First-principles data

formula  symmetry  system  functional  remark  result
tetragonal InHg2CuTe4  I-42m  -  GGA-PBEsol  -  C44 24.10 GPa; Poisson's ratio (Voigt–Reuss–Hill average) 0.336; longitudinal acoustic velocity (polycrystalline average) 3.121 km/s; isotropic aggregate VS 1.552 km/s; Debye temperature from elastic wave velocities 163.3 K
MgBeGe2P4  I-4  -  HSE  -  V/N 19.7 A^3/atom
rhombohedral AcCsTeSe  R3m  +1% uniaxial strain along [11-20]  r2SCAN+D4  -  static k value 10.8
CaAgSb  P63mc  -  LAK  doubtful: it includes the strain energy of another functional's geometry  E_f -0.66 eV atom⁻¹
Ta2Al3  P4/m  -  GGA-PBEsol  -  V/N 16.1 A^3/atom
monoclinic CdLiNaO2  C2/m  +0.75% biaxial strain in the (001) plane  GW (G0W0 from r2SCAN)  -  theoretical Eg (direct) 2.621 eV
ZrCuPdAl  F-43m  -  PET-MAD-S 1.6 (machine-learned potential)  without LO-TO splitting  highest-frequency Γ mode without LO–TO splitting 263 1/cm
tetragonal Hf5BN4  I4/m  at 3 GPa  GGA-PBEsol  -  wavenumber of the lowest-lying optical phonon at the Brillouin zone centre (negative if imaginary) 130.7 1/cm